- methylated amorphous SiO2 with 2.8 Si-CH3/nm² and 1.4 OH/nm² (model of SiOCH), (cyclopentadienyl)trimethoxohafnium adsorbed, 1.45 nm² cell: r2SCAN+rVV10 (remark: one patch of a glass that a learned potential made; the slab may have a lower form) Δμ per cell on adsorption (positive for positive end outward) 0.39 e Å, vibrational zero-point term in the adsorption energy 0.12 eV, harmonic-limit adsorption entropy at 250 °C, 1 bar -264 J/(mol K)
- clean (100) surface of TiN, dichlorobis(cyclopentadienyl)hafnium adsorbed, 1.16 nm² cell: r2SCAN+rVV10 Δμ per cell on adsorption (positive for positive end outward) 0.16 e Å, work function change upon adsorption -0.26 eV, vibrational zero-point term in the adsorption energy -0.04 eV, harmonic-limit adsorption entropy at 250 °C, 1 bar -182 J/(mol K)